At the r2SCAN+D3(BJ) level, orthorhombic MoRh2 (No. 62) shows an energy of formation of -0.26 eV/atom. At the r2SCAN+D3(BJ) level, monoclinic HfSe8TaTiZr (No. 10) shows a calculated band gap of 0.00 eV. According to HSE06, the (110) tetragonal AgMg5Sn4 surface (No. 123) (thickness t = 7.0 Å) has a calculated band gap of 0.00 eV. According to LDA, the point defect Pb_Al (site 5 of 5) in tetragonal Ag3Al5 (No. 99) (substitution level 1/20) has a density of states within about 0.4 eV of the Fermi level of 0.334 states/eV per atom. At the r²SCAN level, the point defect Sn_S (site 8 of 8) in trigonal SZn (No. 156) (substitution level 1/24) shows a lattice constant a of 3.818 Å, a lattice constant c of 25.29 Å, a mean distance from the doped site to its 4 nearest neighbours of 2.600 Å and a change in volume per atom of 1.932 %. At the HISS level, a (001)-oriented slab of AgMg6Pt5 (approximately 14 Å in thickness, {101}-oriented in the parent tetragonal frame, cadmium in place of the outermost magnesium) shows a work function of 4.53 eV. According to HSE06, SrMg2AsP (Cmmm) has a volume of 23.4 Å³/atom. According to r²SCAN, monoclinic C3Ge3Si4 (No. 8) has a lattice constant a of 11.55 Å, a lattice constant b of 3.399 Å and a lattice constant c of 8.659 Å. At the HSE06 level, the (110) orthorhombic Hf2Si2TaZr surface (No. 42) (thickness t = 4.5 Å) shows a calculated band gap of 0.00 eV. According to MACE-MPA-0 (machine-learned potential), the point defect In_Cu in tetragonal Cu2Se4SnZn (No. 121) (substitution level 1/10) has a substitution energy of 0.08 eV. According to MS-PBEl, the (100) tetragonal FrH2Na surface (No. 129) (thickness t = 9.0 Å) (remark: doubtful: it includes the strain energy of another functional's geometry) has a surface energy of 0.17 J/m2. According to r²SCAN, the neutral point defect V_Se (site 2 of 6) in a sheet of ordered PtS0.5Se1.5 (36-atom host supercell, chemical potentials taken from the elemental phases) has a defect formation energy of 1.98 eV. At the PBEsol level, the neutral point defect Co_Sn in tetragonal CoLa5Sn (No. 123) (supercell size: 28 atoms) shows a density of states within about 0.4 eV of the Fermi level of 1.300 states/eV per atom. According to GW (G0W0 from r2SCAN), tetragonal AlGa2InSb4 (No. 115) has a calculated widest gap near the Fermi level of 0.801 eV and a calculated gap between filled and empty levels of 0.801 eV. According to PBEsol, monoclinic Cu2GaY2 (No. 15) (remark: without LO-TO splitting) has a top optical phonon of 210 cm-1. According to HSE06+D3(BJ), the point defect N_S (site 1 of 4) in trigonal Bi5S4SbTe5 (No. 156) (substitution level 1/12) has a calculated widest gap near the Fermi level of 0.782 eV and a calculated gap between filled and empty levels of 0.000 eV. At the r²SCAN level, Hf2GaN (R3m) shows an energy of formation of -1.19 eV/atom. According to r2SCAN+D3(BJ), the neutral point defect H_i in natisite-type GeNa2O5Ti (36-atom host supercell, chemical potentials taken from the elemental phases) has a defect formation energy of 1.96 eV. According to LDA, Ga substituting for Sn in MgTl2SnS4 (I-42m) (1 in 4) (remark: doubtful: it includes the strain energy of another functional's geometry) has a substitution energy of -0.36 eV. According to optB88-vdW, the (110) cubic AgCuHfIn surface (No. 216) (thickness t = 11.5 Å) (remark: doubtful: it includes the strain energy of another functional's geometry) has a surface energy of 1.28 J/m2. At the PBEsol level, the (110) monoclinic Co2Ge3O8 surface (No. 12) (thickness t = 14.7 Å) shows an ionization energy of 5.55 eV. According to MACE-MPA-0 (machine-learned potential), tetragonal AgCoY2 (No. 123) has a shear modulus (Hill average) of 30.57 GPa, a Young's modulus (Hill average) of 79.95 GPa, an elastic constant C11 of 120.8 GPa, an elastic constant C12 of 37.61 GPa, an elastic constant C13 of 51.68 GPa and an elastic constant C33 of 100.4 GPa. According to HSE06, monoclinic La2Ni2O5 (No. 15) has a calculated band gap of 2.84 eV. According to HSE06@PBE, the (11-20) hexagonal Li2S surface (No. 194) (thickness t = 7.8 Å) has a calculated band gap of 4.25 eV.